First-principles data

| crystal | space group | system | theory | result |
|---|---|---|---|---|
| tetragonal Co3Mn | I4/mmm | (100) surface plane, 3.5 Å film | r²SCAN | density of states within about 0.2 eV of the Fermi level 0.547 states/eV per atom; spin polarisation near the Fermi level -69.00 %; largest spin moment on one atom 3.998 μB |
| Zr3RuFe2 | P4/mmm | (101) surface, 12.0 Å film | r²SCAN | density of states within about 0.2 eV of the Fermi level 0.724 states/eV per atom; spin polarisation near the Fermi level -17.73 %; largest spin moment on one atom 2.916 μB |
| L12 Ni3Ge | - | (111) surface plane, 10.2 Å film | LDA | density of states within about 0.2 eV of the Fermi level 1.118 states/eV per atom |
| L21 Ru2TiSi | - | (110) surface plane, 10.5 Å film | r2SCAN+SOC | density of states within about 0.2 eV of the Fermi level 0.387 states/eV per atom |
| tetragonal MoNb2 | I4/mmm | - | LDA | density of states within about 0.2 eV of the Fermi level 0.911 states/eV per atom; mean Fermi velocity 5.272 10⁵ m/s |
| tetragonal Al2Nb3 | P4/mbm | (100) surface plane, 7.0 Å film | HSE12s | density of states within about 0.2 eV of the Fermi level 0.688 states/eV per atom |
| tetragonal GaRuMg | I4mm | (110) surface plane, 6.7 Å film | MS1 | density of states within about 0.2 eV of the Fermi level 0.555 states/eV per atom |
| monoclinic InAg2Sr2 | C2/c | (100) surface plane, 15.4 Å film | PBEsol | density of states within about 0.2 eV of the Fermi level 0.618 states/eV per atom |
| Pd5Au | C2/m | (100) surface, 9.0 Å film | r²SCAN | density of states within about 0.2 eV of the Fermi level 1.802 states/eV per atom |
| monoclinic RbFrO4 | C2/m | (010) surface plane, 6.4 Å film | r2SCAN+D3(BJ)-ATM | density of states within about 0.2 eV of the Fermi level 2.155 states/eV per atom |
| tetragonal PtWNb6 | I4/mmm | - | PBEsol | density of states within about 0.2 eV of the Fermi level 0.759 states/eV per atom; shear modulus (Hill average) 71.72 GPa; Young's modulus (Hill average) 193.7 GPa; elastic constant C11 320.7 GPa; elastic constant C12 170.2 GPa; elastic constant C13 159.8 GPa |
| Ca2Ni2Zn | Immm | (100) surface, 4.1 Å film | LDA | density of states within about 0.2 eV of the Fermi level 0.606 states/eV per atom |